{"formula": "borosilicate glass (BSG) with 4 B atoms per 15 Si atoms (Si30B8O72 cell)", "case": "one N2 molecule, at one cell's bottleneck, in a ring of 6 Si, 2 B and 8 O atoms, centred 2.04 Å from the nearest atom of the undisturbed glass, closest contact N to O 2.47 Å", "xc": "PBE0-D3(BJ) on r²SCAN+rVV10 geometries", "remark": "not checked against measurements; the glass is a bond-switching model", "Ea for permeation (highest transition state on the easiest route through the glass vs. the free gas) [eV]": 1.14, "energy barrier for diffusion along the easiest path through the glass (highest point minus lowest-energy site) [eV]": 1.43}
{"formula": "β-Si3N4(0001) with NH2 at 6.0 × 10¹⁴ cm⁻² and NH at 6.0 × 10¹⁴ cm⁻²", "case": "reaction N-H* + InCl3 → N-InCl2* + HCl (first ligand exchange), 1.50 nm² cell", "xc": "transition-state theory on r²SCAN+rVV10", "remark": "this method missed its lab check on barriers; the products lie above the transition state", "base-10 logarithm of the forward reaction rate constant (s⁻¹) from the adsorbed complex at 100 °C": 2.5, "base-10 logarithm of the forward reaction rate constant (s⁻¹) from the adsorbed complex at 200 °C": 4.5, "base-10 logarithm of the forward reaction rate constant (s⁻¹) from the adsorbed complex at 300 °C": 5.8, "base-10 logarithm of the forward reaction rate constant (s⁻¹) from the adsorbed complex at 400 °C": 6.7}
{"formula": "Mo", "sg": "Im-3m", "case": "free-standing (111) slab, 1.18 nm thick,, 13 atomic layers, with 5.8 N atoms/nm² adsorbed in an ordered layer on the top face, 300 K, current along [10-1], by projection on atomic spheres", "xc": "r2SCAN", "G_layer/G_total (ballistic, layer 6 from the top) [%]": 6.5, "G_layer/G_total (ballistic, layer 7 from the top) [%]": 5.3, "G_layer/G_total (ballistic, layer 8 from the top) [%]": 6.9, "G_layer/G_total (ballistic, layer 9 from the top) [%]": 4.9, "G_layer/G_total (ballistic, layer 10 from the top) [%]": 5.9, "G_layer/G_total (ballistic, layer 11 from the top) [%]": 9.6}
{"formula": "In-Zn-O in the amorphous phase (In:Zn at. ratio 5:1)", "case": "O atom (neighbours In at 2.10 Å (which has 5 O), Zn at 2.10 Å (4 O), In at 2.11 Å (6 O), In at 2.40 Å (6 O); 3.01 Å from the defect) at an O vacancy holding one H (charge +1; as H on metal; the missing O was bonded to 4 In; nearest metals In at 2.0 Å, In at 2.4 Å, In at 2.5 Å, In at 2.7 Å and Zn at 3.1 Å)", "xc": "r²SCAN ΔSCF", "remark": "not checked against measurements; a learned potential made the glass; without the cell's charged background, about 0.2 eV higher per unit of positive charge", "oxygen 1s core-level binding energy minus its mean value in the film without defects [eV]": 0.23}
{"formula": "monoclinic HfO2", "sg": "P21/c", "case": "nearest-neighbor N(O)–In(Hf) pair, charge +3, spin 1/2, on the O site with 3 Hf at a mean 2.08 Å, about C1 symmetry, nucleus: O with 4 Hf at 2.11 to 2.26 Å, 2.52 Å from the atom with the most spin", "xc": "r²SCAN on HSE06 geometries", "remark": "in a test radical the isotropic part was over 25% off the all-electron value", "¹⁷O A_iso [MHz]": -10.7, "A_dip(¹⁷O) (A∥ = A_iso + 2A_dip) [MHz]": -3.61}
{"formula": "amorphous oxide with a metal composition of In:Ga:Zn = 4:1:1", "case": "Zn atom (neighbours O at 1.90, 1.98 and 2.12 Å; H at 1.75 Å; nearest metal In at 3.04 Å; 1.75 Å from the defect) at interstitial H (charge -1; as H on metal; nearest metals Zn at 1.8 Å, In at 1.8 Å, Zn at 3.2 Å, Ga at 3.4 Å and Ga at 3.7 Å)", "xc": "r2SCAN", "remark": "such values missed their lab check; a learned potential made the glass; usually not the lowest form at this charge; includes a lasting rearrangement of the glass", "⁶⁷Zn quadrupolar coupling constant C_Q [MHz]": -29.2, "quadrupole asymmetry parameter η": 0.71}
{"formula": "hydroxyl-terminated wurtzite ZnO(0001) with bridging OH at a surface density of 5.6 nm⁻²", "case": "surface Zn atom (bonded to 4 O; 1.3 Å below the adsorbate-free surface's top heavy atom; one of 2 alike) beside intact adsorbed CO2, coverage 0.92 per nm²", "xc": "PBEsol ΔSCF on r²SCAN+rVV10 geometries", "remark": "the slab has an unscreened polarization field; the slab's own field lowers the top's lines by roughly 0.2 eV against the substrate's; its calibration, in a metal, may not carry over; a bond of the surface opens", "EB(Zn 2p3/2) (adsorbate-free surface E_vac = 0, calibrated to one experimental line) [eV]": 1024.47}
{"formula": "cubic GaAs", "case": "Mn(Ga) defect, charge 0, spin 2, about C3v symmetry, nucleus: As with 3 Ga at 2.43 to 2.44 Å and 1 Mn at 2.50 Å, 2.5 Å from the atom with the most spin, mean of 3 alike", "xc": "HSE06", "remark": "the isotropic part lacks core polarization; in a test radical the isotropic part was over 25% off the all-electron value", "⁷⁵As isotropic hyperfine coupling constant a_iso [MHz]": 5.10, "⁷⁵As anisotropic hyperfine constant b (A∥ = a + 2b) [MHz]": -3.51}
{"formula": "P21/c-phase ZrO2 with 6.25% of the cation sites taken by Y and 3.12% of the anion sites taken by H", "case": "stress-free, one quasi-random Zr30Y2O62H2 cell", "xc": "r2SCAN", "remark": "not checked against measurements", "average ion-clamped dielectric constant ε∞": 4.79}
{"formula": "zinc-blende Si0.5Ge0.5", "case": "Ni(Si) defect, an ordered alloy, charge -1, spin 1/2, about Cs symmetry, nucleus: Ni with 4 Ge at 2.29 to 2.35 Å, part of the defect and with the most spin", "xc": "HSE06", "remark": "transition-metal guests' couplings missed their lab check; not the lowest state that a search found; not HSE06's ground state; much of the isotropic part may be the PAW potential's error; the orbital term is left out, and may be large", "Fermi contact term for ⁶¹Ni [MHz]": 25.3}
{"formula": "BP (F-43m) with Cd on 3.12% of the B sites (1.3×10²¹ cm⁻³)", "case": "periodic array of neutral dopants, at the undoped r2SCAN lattice, no spin-orbit coupling", "xc": "HSE06 on r²SCAN geometries", "remark": "not checked against measurements; its carriers are neither clearly free nor bound; the valence band edge is ill-defined", "doping shift ΔEv of the lowest-energy component of the split VB edge [eV]": -0.732, "spectral weight (SW) of the lowest of the levels split from the top of the valence band [%]": 37, "dopant-induced energy shift of the second-lowest-lying state split from the valence-band edge [eV]": 0.535, "weight of the second-lowest split VBM level in the spectral function [%]": 58}
{"formula": "Ge(110):H (1 H per top Ge)", "case": "etch step (*Ge)(*GeH)2Ge(OH) + H2O(g) → (*Ge)(*GeH)Ge(OH)2 + *GeH2 (H2O breaking the Ge-Ge chain bond), 1.36 nm² cell", "xc": "HSE06-D3(BJ)//r²SCAN+rVV10", "remark": "its k-points omit Γ, so the gap may be too wide", "calculated electronic gap of the starting thin slab model, counting surface states [eV]": 2.47, "E_HOMO − E_vac of the slab before reaction [eV]": -5.30, "position of the slab's lowest empty level prior to reaction, with the vacuum level set to zero [eV]": -2.84, "calculated Eg of the thin slab at the TS, surface states included [eV]": 2.38, "calculated electronic band gap of the product-adsorbed thin slab, with surface states included [eV]": 2.40}
{"formula": "bare Nb(110) surface", "case": "ordered monolayer of the thiol C10H5F17S (R-SH → RS* + ½ H2, R = 1H,1H,2H,2H-perfluorodecyl), 2.61 molecules per nm², 1 per cell", "xc": "rev-vdW-DF2", "remark": "this kind of calculation missed its lab check", "d_SAM (top uncoated-surface atom to top adsorbate atom, excl. H) [Å]": 12.0}
{"formula": "orthorhombic Sb2Se3", "sg": "Pnma", "case": "interstitial Zn", "xc": "r²SCAN+rVV10 with HSE06 band edges", "remark": "a lower state may be missing", "zero-phonon energy for electron capture at a centre of charge +1 [eV]": 0.93, "reorganisation energy λ for electron capture by a centre of charge +1 [eV]": 0.69}
{"formula": "AlCl3 on Al-terminated Al3Ta(110) with 8.6 Cl atoms per nm² preadsorbed", "case": "1.4 nm² cell", "xc": "optB88-vdW//rev-vdW-DF2", "remark": "the same calculation in rev-vdW-DF2 missed its lab check on clean surfaces; the surface itself rearranges; the layer rearranges into a higher form than its reference, and a lower one may exist; an adsorbed state may be short-lived; the layer has a lower arrangement that the search missed; may include a further rebuilding of the surface", "adsorption energy E_ads (negative = bound) [eV]": -0.23, "ΔE_ads relative to the clean surface (positive = weaker adsorption) [eV]": 2.07}
{"formula": "hydrogen interstitial (H_i) in a-In-Ga-Zn-O with In:Ga:Zn = 2:1:1", "case": "171-atom sample no. 3", "xc": "DD-PBE0 + transition-state theory with r²SCAN prefactors", "remark": "a learned potential made the glass; the activation energy is too high, to judge by measurements", "log10 of the defect diffusion coefficient in cm²/s for charge state +1 at 100 °C": -18.2, "log10 of the defect diffusion coefficient in cm²/s for charge state +1 at 200 °C": -14.4, "log10 of the defect diffusion coefficient in cm²/s for charge state +1 at 300 °C": -12.0, "log10 of the defect diffusion coefficient in cm²/s for charge state +1 at 400 °C": -10.3}
{"formula": "reaction Ni(CH2CHCH2)(Cp)* → Ni(cyclo[CCHCHCHCH])(CH2CHCH2)* + H* on Ni-terminated δ-Ni2Si(100) (axes b < a < c) precovered with 5.7 CH3 per nm²", "case": "1.05 nm² cell", "xc": "r²SCAN+rVV10//rev-vdW-DF2", "remark": "the same calculation in rev-vdW-DF2 missed its lab check on clean surfaces' barriers; the layer rearranges into a higher form than its reference, and a lower one may exist; the barrier may be too low, as DFT didn't follow the whole path", "barrier height from the adsorbed reactant to the transition state [eV]": 0.58}
{"formula": "the reaction 3/2 Al(C2H5)3(g) + IrCl(CO)3(g) → IrAl(s) + 1/2 Al(C2H5)Cl2(g) + 2 C2H4(g) + 2 C2H6(g) + 3 CO(g)", "xc": "r²SCAN+rVV10//rev-vdW-DF2", "remark": "this method missed its lab check, putting depositions too far uphill", "E_elec(products) − E_elec(reactants) [eV]": -0.83, "ΔG_rxn (200 °C, each gas at 1 bar) [eV]": -4.11, "ΔG_rxn (300 °C, each gas at 1 bar) [eV]": -4.74, "ΔG_rxn (400 °C, each gas at 1 bar) [eV]": -5.36}
{"formula": "Cu3Al", "sg": "Pmmn", "case": "free-standing (001) slab, 1.34 nm thick,, with the a axis shorter than b, 12 atomic layers, both faces Al/Cu-terminated and cut 0.77 Å above the next Cu layer, 300 K, current along [100]", "xc": "RPBE on rescaled r²SCAN geometries", "remark": "not checked against measurements", "ballistic conductance per unit width G/W [G₀/nm]": 14.7, "area-specific ballistic conductance G_bal/A [×10¹⁵ S/m²]": 0.828, "specific ballistic conductance (G/A) divided by its bulk value": 0.817, "fraction of bulk conductivity at the same constant scattering time": 0.781}
{"formula": "W", "sg": "Im-3m", "case": "ordered alloy with manganese at a site fraction x = 1/16 on the tungsten sublattice, neutral W15Mn cell of symmetry Pm-3m, in tension along [100], other stresses relaxed", "xc": "r2SCAN", "net magnetic moment M per 16-atom cell at tensile strain ε = 12.5% [μB]": 2.75, "net magnetic moment M per 16-atom cell at tensile strain ε = 15% [μB]": 2.81, "net magnetic moment M per 16-atom cell at tensile strain ε = 17.5% [μB]": 2.88, "net magnetic moment M per 16-atom cell at tensile strain ε = 20% [μB]": 3.06}
{"formula": "Pt(111) clean surface", "case": "reaction O2 → O* + O* (dissociative adsorption), 1.07 nm² cell", "xc": "r²SCAN+rVV10", "remark": "its electronic state is in doubt", "ZPE correction to the activation barrier, relative to the adsorbed state [eV]": -0.04, "ΔE_ZPE of the TS with respect to the separated reactants [eV]": 0.01, "zero-point energy correction to the adsorption energy before reaction [eV]": 0.05, "zero-point energy correction to the reaction energy from the separated reactants to the product [eV]": 0.02}
{"formula": "Al(CH3)2Cl adsorbed on Al-terminated θ-CuAl2(001) precovered with 2.2 hfac per nm²", "case": "1.83 nm² cell, hfac: hexafluoroacetylacetonate", "xc": "rev-vdW-DF2", "remark": "the layer rearranges into a lower form than its reference; the layer has a lower arrangement that the search missed; the search may have missed a lower arrangement of the layer", "smallest bond length between Cl of the adsorbate and Al of the surface [Å]": 2.39, "maximum Al-C bond length within the adsorbate [Å]": 1.96, "aluminum–chlorine bond length in the adsorbate [Å]": 2.30}
{"formula": "sphalerite (ZnS)", "case": "Ge(Zn) defect, net spin 1 μB at charge +1 and 0 μB at charge 0", "xc": "HSE06 + one-dimensional multiphonon theory", "remark": "other routes probably dominate; such values missed their lab check badly, and real capture can be far faster", "direct multiphonon-emission cross section for valence-band hole capture at 300 K, q = 0 [cm²]": 1.4e-24, "direct multiphonon-emission cross section for valence-band hole capture at 450 K, q = 0 [cm²]": 5.2e-23, "nonradiative hole capture coefficient at 300 K, direct multiphonon emission, for a centre initially in charge state 0 [cm³/s]": 1.6e-17}
{"formula": "Si3Ge in the P-4m2 structure with 1.04% substitution of Si by Bi (3.8×10²⁰ cm⁻³)", "case": "ordered alloy, periodic array of neutral dopants, site beside 2 Si and 2 Ge, at the undoped r2SCAN lattice, site symmetry mm2, no spin-orbit coupling", "xc": "r2SCAN", "remark": "not checked against measurements; another form is close in energy, and other methods may prefer it", "rms electron–defect scattering matrix element of the dopant multiplied by supercell volume Ω, for q = 0.57 Å⁻¹ at 0.21 eV from the conduction band edge [eV Å³]": 46}